Simulation summary

crystal & space group & system & method & remark & result \\
\hline
an O vacancy in a stack of orthorhombic Hf0.5Zr0.5O2 between TiN(111) electrodes & - & 3.6 Å from the electrode's outer plane at interface 2, in the orthorhombic Hf0.5Zr0.5O2, at a site bonded to 2 Hf + 1 Zr, 6.3×10¹³ per cm² & HSE06 & one site in one model; includes a false magnetism of the electrode & change in the electrode's Bader electron count caused by the defect 0.04; minimum Hf–Zr separation across the vacancy 3.44 Å \\
α-Ga2O3 & R-3c & Sb on Ga's site, charge +2 & r2SCAN & - & d(Sb–O) for the 3 closest O atoms 1.95 Å; Sb–O bond-stretching force constant (3 nearest O neighbours) 14.7 eV/Å²; antimony–oxygen separation for the 4th to 6th closest neighbouring oxygen atoms 2.02 Å; Sb–O stretching force constant for the 4th to 6th nearest O atoms 9.4 eV/Å² \\
Fe & Im-3m & sheared along [1-11] on (110), cell otherwise free to relax & PBEsol & - & relative volume change at 21% shear strain 1.9 % \\
W((CH3)3CN)2(N(CH3)2)2 adsorbed on W(110) & - & - & rev-vdW-DF2 & this method missed its lab check on binding energies & adsorption Gibbs free energy ΔG$_{ads}$(T, p) at T = 200 °C and p = 10 Pa, harmonic approximation -2.72 eV; adsorption Gibbs free energy ΔG$_{ads}$(T, p) at T = 300 °C and p = 10 Pa, harmonic approximation -2.32 eV; adsorption Gibbs free energy ΔG$_{ads}$(T, p) at T = 400 °C and p = 10 Pa, harmonic approximation -1.92 eV \\
bare amorphous InGaZnO4 & - & surface Ga atom (bonded to 3 O, and to N of the adsorbate; 1.1 Å below the adsorbate-free surface's top heavy atom) beside intact adsorbed SiH(NMe2)3, coverage 0.86 per nm² & r2SCAN ΔSCF on r2SCAN+rVV10 geometries & its lab check passed, but had no case like this; one small patch, and a learned potential made the glass; at best metastable, as a reacted form is lower; a bond of the surface opens & Ga 2p3/2 core-level shift with respect to the substrate line 0.57 eV; initial-state contribution to the Ga 2p3/2 core-level shift relative to the substrate peak 0.39 eV; final-state (screening) contribution to the Ga 2p3/2 binding energy shift from the substrate line 0.18 eV \\
the aqueous cleavage of the Si-O bond of Si(OSiH3)3-OSiH3 (a cluster model of SiO2) by HF2⁻ & - & 3 further explicit waters, etchant at 1 mol/L, associative path & ωB97M-V/SMD//B3LYP-D4 & this method missed its lab check & overall free-energy barrier ΔG‡ (25 °C, largest climb from the reactants or any earlier minimum) 54.1 kJ/mol; log10(k$_{Eyring}$/s⁻¹) per bond at 25 °C with 1 mol/L etchant 3.3; log10 of the dilute-limit bimolecular TST rate constant per bond in M⁻¹ s⁻¹ at 25 °C 3.3 \\
a-InGaZnO (In:Ga:Zn = 2:1:1) & - & O atom (of a hydroxyl; neighbours Zn at 2.05 Å (which has 5 O), Zn at 2.11 Å (5 O), In at 2.23 Å (5 O); H at 0.976 Å; 0.98 Å from the defect) at interstitial H (charge -1; as a hydroxyl; nearest metals Zn at 2.5 Å, Zn at 2.6 Å, Ga at 2.7 Å, In at 2.8 Å and Ga at 3.0 Å) & LAK ΔSCF on r2SCAN geometries & a learned potential made the glass; the structure isn't a minimum in HSE06; metals trap two of the electrons, and in HSE06 such forms are almost never as stable as charge +1; includes a lasting rearrangement of the glass; without the cell's charged background, about 0.2 eV higher per unit of positive charge & core-electron binding energy shift ΔCEBE of O 1s from the O mean in the defect-free film 1.08 eV \\
Al$_{7}$BN$_{8}$ & Cm & hydrogen atom occupying a nitrogen lattice site, chemically ordered alloy, host site 2a with 1 B/3 Al coordination, d$_{avg}$ = 1.83 Å & r2SCAN with HSE06 band edges & such peaks were too low in GaN & peak emission energy E$_{em}$ for electron capture at charge +1 (if radiative) 1.52 eV \\
Si$_{2}$H$_{6}$* → 2 SiH$_{3}$* on Cl-precovered Rh(111) (6.0 Cl/nm²) & - & in-plane cell area 1.01 nm² & rev-vdW-DF2 & this method missed its lab check on clean surfaces' barriers; a bond is so stretched that an adsorbate may be little more than its pieces; an adsorbed state may be short-lived; the path may rise further; only an estimate, as no saddle converged; further bonds break past the saddle & reverse activation energy relative to the separately adsorbed products 3.27 eV \\
the aqueous conversion of [Hg(SO4)(H2O)5] (octahedral, singlet, ligand bound by 1 sulfuryl O) to [Hg(SO4)(H2O)4] (trigonal bipyramidal, singlet, ligand bound by 1 sulfuryl O) & - & balanced by liquid water; ligand, in any protonation state: sulfate & r2SCAN-D4/SMD//B3LYP-D4 with no outer waters & not checked against measurements & standard Gibbs energy change at 25 °C 4.6 kJ/mol \\
splitting of molecularly adsorbed B2 into 2 B adatoms on Al/Ni-terminated NiAl(110) & - & - & harmonic transition-state theory on optB88-vdW//rev-vdW-DF2 & the same calculation in rev-vdW-DF2 missed its lab check on barriers; the surface itself rearranges; the saddle has no imaginary mode on a rigid slab & log10 k$_{fwd}$ (s⁻¹) at 200 °C 2.3; log10 k$_{fwd}$ (s⁻¹) at 300 °C 4.2; log10 k$_{fwd}$ (s⁻¹) at 400 °C 5.5 \\
the reaction RuH(PF3)* → Ru(PF3)* + H* on Ru(0001) & - & - & harmonic transition-state theory on optB88-vdW//rev-vdW-DF2 & the same calculation in rev-vdW-DF2 missed its lab check on barriers; a bond is so stretched that an adsorbate may be little more than its pieces; a ligand is bound by another atom than usual & log10 k$_{fwd}$ (s⁻¹) at 200 °C 11.3; log10 k$_{fwd}$ (s⁻¹) at 300 °C 11.6; log10 k$_{fwd}$ (s⁻¹) at 400 °C 11.8; log10 of the site-normalized backward rate constant in s⁻¹ at unit coverages, 300 °C 10.2 \\